PBEsol gives Zr2N (space group P42/mnm) a density of electronic states g(E) within roughly 0.4 eV on either side of the Fermi level of 0.528 states/eV per atom. PBE gives Ge substituting for As (site 2 of 3) in InAl5As6 (space group P-3m1) (1 in 18) a density of electronic states g(E) within roughly 0.4 eV on either side of the Fermi level of 0.327 states/eV per atom. PBE predicts that a N_{O} center in quartz (SiO2) (space group P3221) (on 1 of 18 sublattice sites) has a M_tot per cell of 1 Bohr magnetons and a maximum local spin moment of 0.291 Bohr magnetons. r2SCAN+rVV10 predicts that ScInO3 (space group R-3) has a mean atomic volume of 12 Å3/atom. r2SCAN+rVV10 gives a 2D slab of Mo2TeS3 (space group Cm) (2 layers thick) (remark: doubtful) an EA of 3.6 eV. r²SCAN predicts that the (010) PtNiSi2 surface (space group Pmc21) (11.7 Å thin film) has an electron work function of 4.7 eV. PBE+D3(BJ) gives a Ga_{Ti} center in TiPtS4 (space group P-3m1) (on 1 of 4 sublattice sites) a lattice parameter a of 3.510 Å, a cell length c of 10.13 Å, a mean distance between the dopant and its 6 nearest neighbours of 2.462 Å and a relative variation of the volume per atom of -0.963 %. PBEsol predicts that a neutral As_{Al} center (site 3 of 3) in GaAl5As6 (space group Pmm2) (24-site supercell, all Δμ = 0 relative to the elemental phases) has a ΔE_f of 2.2 eV.